With HSE06+D3(BJ), we obtain for Al₂P₂SeS₅ [Cm] an alloy formation enthalpy from the C2/m parent compounds AlPSe₃ and AlPS₃ of 17.68 meV atom⁻¹.